{"formula": "elementary step CHC* → CH* + C* on Al₃Ti(110) with Al termination", "xc": "rev-vdW-DF2", "remark": "not checked against measurements", "reaction energy with each species adsorbed separately [eV]": 0.39}
{"formula": "non-crystalline Ta₂O₅ with 4.7 surface OH groups per square nanometer", "case": "reaction Hf(NMe2)4 → HfC8H24N4(H2)* (in which the surface's O-H bond parts, with what it took from the surface in brackets; Hf(NMe2)4 = tetrakis(dimethylamido)hafnium) at a full inhibitor layer of bis(dimethylamino)dimethylsilane (bound by SiMe2(NMe2)2 + H* → SiC4H12N* + C2H7N; 3.1 per nm²), less one molecule per cell,, 1.27 nm² surface unit cell", "xc": "rev-vdW-DF2//r2SCAN+rVV10", "remark": "not checked against measurements; one patch of a glass that a learned potential made; the slab has a lower form", "E(adsorbed products) − E(separated reactants) [eV]": -1.31}
{"formula": "C₂H₂_ad → CHC_ad + H_ad on TiSi₂(021) (C49 phase, Si termination, axes b > c > a)", "xc": "r2SCAN+rVV10//rev-vdW-DF2", "remark": "not checked against measurements", "reaction energy with each species adsorbed separately [eV]": 0.15}
{"formula": "(2×1)-reconstructed Si(100) carrying one Cl on every dimer atom", "case": "etch step (*Si)2GeCl2 → the surface without it + GeCl2(g) (GeCl2 leaving; once the site has reacted with 1 Cl2; Ge in place of the reacting Si atom), surface unit cell of 1.18 nm²", "xc": "HSE06-D3(BJ)//r2SCAN+rVV10", "remark": "not checked against measurements; includes the strain of a crowded layer", "reaction energy with the products still adsorbed [eV]": 0.44}
{"formula": "non-crystalline SiO₂ with 4.1 surface OH groups per square nanometer", "case": "reaction O-H* + EtI → O-C2H5* + HI (EtI = iodoethane), 1.45 nm² surface unit cell", "xc": "HSE06-D3(BJ)//r2SCAN+rVV10", "remark": "not checked against measurements; one patch of a glass that a learned potential made; the slab has a lower form", "E(adsorbed products) − E(separated reactants) [eV]": -0.27, "overall energy change of reaction from isolated reactants to isolated products [eV]": 0.33, "product desorption energy [eV]": 0.61}
{"formula": "the reaction Rh(CH3)Cl2* → RhCl2* + CH3* on Rh(111)", "xc": "optB88-vdW//rev-vdW-DF2", "remark": "this method puts whole depositions too far uphill", "reaction energy with each species adsorbed separately [eV]": -0.12}
{"formula": "reaction (Cp)* → cyclo[CCHCHCHCH]* + H* on Al/Ni-terminated NiAl(110) precovered with 12.8 Al per nm²", "case": "0.94 nm² surface supercell", "xc": "RPBE//rev-vdW-DF2", "remark": "not checked against measurements; the surface itself rearranges", "reaction energy with each species adsorbed separately [eV]": 0.92}
{"formula": "surface reaction CH₂OH_ads → CHOH_ads + H_ads on single-crystal Ru(101̄1)", "xc": "r2SCAN+rVV10//rev-vdW-DF2", "remark": "not checked against measurements", "reaction energy with each species adsorbed separately [eV]": -0.38}